Simulation summary

At the r2SCAN level, an orthorhombic SrFe2O4(110) slab in Cmc2_1 shows an ionization energy of 4.53 eV.

According to DD-r²SCANH with spin-orbit coupling, orthorhombic RaPbF6 in Cmme has a computed band gap of 6.75 eV.

At the HSE06+D3 level, rhombohedral HgZnSeS in R3m shows a formation energy of -0.55 eV/atom.

At the Meep, on r²SCAN+U with the gap of HSE06 level, triclinic Li16Hf8WMo7O48 in P1 shows a wire-grid extinction ratio at 248 nm of 44.4 dB and a wire-grid transmittance at 248 nm of 42 %.

According to HSE06, alpha-LiAlO2 in R-3m has a computed least direct gap of 8.53 eV.

According to r2SCAN, tetragonal Li2MgTi4Pt4In4 in P-42m has a shear modulus of 60 GPa and a Young's modulus of 157 GPa.

According to r²SCAN+rVV10, hexagonal Ba5Sb3 in P6_3/mcm (remark: the magnetic order is undecided) has a largest atomic moment of 0.06 μB and a magnetisation of 0.03 T.

At the G₀W₀@r²SCAN level, Y2BiTe in R-3m (start: r²SCAN) shows a lifetime of electrons at 2 eV by G0W0 of 4.1 fs, an inelastic mean free path of electrons at 2 eV by G0W0 of 1.7 nm, a lifetime of holes at 2 eV by G0W0 of 16.6 fs, an inelastic mean free path of holes at 2 eV by G0W0 of 6.2 nm and an inelastic mean free path of electrons at 5 eV by G0W0 of 1.0 nm.

According to r2SCAN, tetragonal Hf3Si in P4_2/n has a bulk modulus of 133 GPa.

According to r2SCAN, tetragonal Mo5GeB2 in I4/mcm has a volume of 12.8 Å³/atom.

At the r²SCAN+rVV10 level, tetragonal BeAl2Se4 in I-42m shows a shear modulus of 34 GPa and a Young's modulus of 84 GPa.

According to r2SCAN, tetragonal CoFeN2 in P-4m2 has a bulk modulus of 145 GPa.

At the r2SCAN level, cubic Sn4Ge3Si in P-43m shows a density of 5.27 g/cm³, a cohesive energy of 3.61 eV/atom and a states at Fermi level of 0.002 per eV per atom.

At the r²SCAN+rVV10 level, tetragonal BaSnAs2 in I-42d shows a net magnetic moment of 0.00 μB/atom.

At the Boltzmann equation in PET-MAD, on a structure that the potential relaxed and DFT didn't level, tetragonal CuBO2 in I-42d (temperature: 300, grain: 20) shows a mean lattice thermal conductivity at 300 K by the Boltzmann equation in a learned potential of 9.19 W/(m K), a lattice thermal conductivity in its best direction at 300 K by the Boltzmann equation in a learned potential of 9.90 W/(m K), a lattice thermal conductivity in its worst direction at 300 K by the Boltzmann equation in a learned potential of 8.83 W/(m K), a ratio of the best direction's lattice thermal conductivity to the worst's at 300 K by the Boltzmann equation in a learned potential of 1.12, a mean lattice thermal conductivity with one isotope of each element at 300 K by the Boltzmann equation in a learned potential of 9.28 W/(m K) and a mean width of the phonons, as a share of their frequency, at 300 K by the Boltzmann equation in a learned potential of 2.96 %.

At the r2SCAN level, rhombohedral Sr2AlTa3O11 in R-3c shows a density of 7.65 g/cm³, an energy above competing phases of 50 meV/atom and a cohesive energy of 6.93 eV/atom.